DFT results

Q: What does DFT-r2SCAN give for N_O near the a-SiO$_{2}$/a-InGaZnO$_{4}$ interface (2.5 Å into the amorphous InGaZnO4 from interface 1, at a site bonded to 1 Ga + 1 In + 1 Zn, Fermi level at the VBM of amorphous InGaZnO4, against N2 molecules and O2 molecules) (remark: one site in one model; a nearby site is lower; a lower state of another sort isn't counted; includes a wider rearrangement of the stack; not converged with the cell's size; not checked against measurements)?
A: The formation energy (charge +3) is 2.43 eV.

Task: estimate the HSE06 (relaxed in HSE06) result for interstitial O in amorphous In-Zn oxide (In:Zn = 1:2) (mean over sites) (remark: a learned potential made the glass; not checked against measurements; it may sooner change its charge at most sites; a lower hop is often missed).
Answer: lowest single-hop barrier (charge 0, the O-O bond passes to another pair of O) 1.47 eV

Q: What does r2SCAN molecular dynamics give for the recoil ejection of Cl from the surface of Cl-modified Ge(100) (3.1 Cl atoms/nm² added to the clean p(2×2) buckled-dimer surface) (topmost Cl, bonded to 1 surface Ge atom, initial velocity along the outward normal, 1.28 nm² supercell, T = 0 K) (remark: not checked against measurements)?
A: The outward kinetic energy left to the Cl once it has escaped (estimated after a recoil of 4.041 eV) is 0.12 eV and the outward kinetic energy left to the Cl once it has escaped (estimated after a recoil of 5.304 eV) is 1.51 eV.

Q: What does DFT-r2SCAN give for intragranular diffusion of Mo in bulk Ir (remark: this method missed its lab check)?
A: The migration barrier of the pair of substitutional Mo and a vacancy on Ir sites is 3.04 eV.

Q: What does DFT (LDA) give for wurtzite-structure ZnO with 4.17% cation-site occupancy by cerium and 4.17% charge-compensating metal-site vacancies (zero stress, single Zn$_{44}$Ce$_{2}$O$_{48}$ SQS, lowest-energy unconstrained switching path found, 48 f.u. reversed) (remark: not checked against measurements)?
A: The switching barrier is 60.4 meV per formula unit.

Q: What does ωB97M-V//ωB97X-D3(BJ) give for the product complex of the gas-phase protolysis Rh(C2H4)2Cp + CH3SH → Rh(C2H4)2(CH3S) + CpH (calculated as a singlet) (remark: not checked against measurements)?
A: The enthalpy at 298 K relative to the separated reactants is 52.3 kJ/mol.

Q: What does DFT-HSE06 give for a defect pair of Y incorporated on the Hf sublattice and an O vacancy defect in orthorhombic HfO$_{2}$ [Pca2$_{1}$] (charge 0, spin 1/2, on the O site with 3 Hf at a mean 2.10 Å, about C1 symmetry, nucleus: O with 4 Hf at 2.04 to 2.25 Å, 5.46 Å from the atom with the most spin) (remark: the electron may be partly the host's own)?
A: The principal ¹⁷O hyperfine value (smallest in size) is -8.04 MHz, the principal ¹⁷O hyperfine value (middle in size) is -8.07 MHz, the principal ¹⁷O hyperfine value (largest in size) is -12.7 MHz and the core-polarization part of the isotropic ¹⁷O hyperfine coupling is 1.03 MHz.

Q: What does HSE06 on r2SCAN geometries give for an In atom (bonded to 5 O; to 6 O without the defect; 2.41 Å from the defect) at an O vacancy (charge +2; the missing O was bonded to 4 In; nearest metals In at 2.3 Å, In at 2.4 Å, In at 2.4 Å, Zn at 2.8 Å and In at 3.3 Å) in amorphous multicomponent oxide with In, Ga and Zn cations in a mole ratio of 1:1:2 (remark: such values missed their lab check, which had only other elements; a learned potential made the glass; includes a lasting rearrangement of the glass)?
A: The quadrupole coupling C_Q of ¹¹⁵In is -223 MHz.

Task: estimate the DFT-r2SCAN result for a Ga atom (bonded to 4 O; 2.02 Å from the defect) at an O vacancy (charge +2; the missing O was bonded to 3 Ga; nearest metals Ga at 2.0 Å, Ga at 2.5 Å, Ga at 3.1 Å, Ga at 3.5 Å and Ga at 3.5 Å) in a-GaZnO (Ga:Zn = 2:1) (remark: not checked against measurements; a learned potential made the glass; without the cell's charged background, about 0.2 eV higher per unit of positive charge; with the core hole its sign may differ).
Answer: initial-state Ga 1s binding-energy shift (relative to its element's mean in the defect-free film) 0.36 eV and initial-state Ga 1s binding-energy shift (relative to the same atom without the defect) 0.24 eV

Task: estimate the DFT-r2SCAN result for an O atom (bonded to 3 In; 3.65 Å from the defect) at interstitial H (charge -1; as a hydroxyl; nearest metals In at 2.3 Å, In at 2.7 Å, In at 2.7 Å, In at 2.8 Å and In at 3.1 Å) in In$_{2}$O$_{3}$ in the amorphous phase (remark: not checked against measurements; a learned potential made the glass; it may ionize in a larger cell; metals trap two of the electrons, and in HSE06 such forms are almost never as stable as charge +1; includes a lasting rearrangement of the glass; without the cell's charged background, about 0.2 eV higher per unit of positive charge; with the core hole its sign may differ).
Answer: initial-state O 1s binding-energy shift (relative to its element's mean in the defect-free film) -0.15 eV and initial-state O 1s binding-energy shift (relative to the same atom without the defect) 0.08 eV

Task: estimate the rev-vdW-DF2 result for Si-terminated ZrSi$_{2}$(021) with subsurface interstitial O (axes c < a < b, the most weakly bound atom of an adsorbed layer of 9.8 O atoms/nm² (6 per cell), with the others left on the surface, most stable site 2.58 to 5.16 Å deep).
Answer: largest displacement of a host atom (in the cell, from all its O atoms together) 1.13 Å and strain energy of the host lattice (in the cell, from all its O atoms together) 3.02 eV

Q: What does DFT-r2SCAN give for a Ga dangling bond (backed by three As) with added F near the interface of HfO2 on GaAs(110) (0.9 Å into the GaAs from interface 1, the upper (110) face of GaAs against HfO2) (remark: one site in one model; the site was built around H, so may be tight; a lower structure may be missing; the passivant also bonds to other atoms; not checked against measurements)?
A: The binding energy (positive if bound) relative to interstitial F 6.7 Å into the GaAs (Fermi level at the VBM of GaAs) is 2.68 eV, the binding energy (positive if bound) relative to interstitial F 6.7 Å into the GaAs (Fermi level at mid-gap of GaAs) is 2.68 eV and the binding energy (positive if bound) relative to interstitial F 6.7 Å into the GaAs (Fermi level at the CBM of GaAs) is 2.54 eV.